## Cd2SeTe (R3m), +1.2% biaxial strain in the (0001) plane
bond-order (force field) results
lowest optical phonon at the zone centre (negative if imaginary): 56.51 cm⁻¹

## ordered In0.5Ga0.5As (No. 8)
DFT (LDA) results
volume: 24.8 Å³ per atom

## Ga5AlN5P (No. 156)
DFT (LDA) results
density of states within about 0.4 eV of the Fermi level: 0.053 states/eV per atom

## SnSi5 (No. 156), (0001) plane strained biaxially by +1.2%
DFT-PBEsol results
remark: without LO-TO splitting
highest zone-center phonon: 480 cm⁻¹

## ordered Ta0.5Nb0.5Si (No. 71)
PET-OMat-S (machine-learned potential) results
lowest optical phonon at the zone centre (negative if imaginary): -95.54 cm⁻¹

## Ag3NbS4 (No. 215)
DFT-r2SCAN results
Poisson's ratio (Hill average): 0.301
longitudinal speed of sound in a polycrystal: 3.160 km/s
transverse speed of sound in a polycrystal: 1.687 km/s
elastic Debye temperature: 185.7 K

## InAlO3 (No. 155)
MACE-MPA-0+D3(BJ) (machine-learned potential) results
shear modulus (Hill average): 89.64 GPa
Young's modulus (Hill average): 233.1 GPa
elastic constant C11: 345.8 GPa
elastic constant C12: 163.9 GPa
elastic constant C13: 116.6 GPa
elastic constant C33: 283.3 GPa

## CoAu2CuSn4 (No. 10), uniaxial strain ∥ [001]: +0.75%
DFT-PBEsol results
calculated band gap: 0.00 eV

## LiCaAlP2 (Pmmm), -1.5% biaxial strain in the (001) plane
PET-MAD-S 1.6 (machine-learned potential) results
energy relative to the unstrained cell: 1.981 meV/atom
mean in-plane stress, positive in tension: -0.890 GPa

## MnPt4Ni3 (P4mm)
DFT (LDA) results
magnetic moment: 0.67 μB per atom

## ordered Ga0.5Al0.5N (No. 156)
DFT-PBEsol results
calculated band gap: 2.85 eV

## As2P5Br3 (No. 8)
PBE+D3(BJ) results
volume: 22.2 Å³ per atom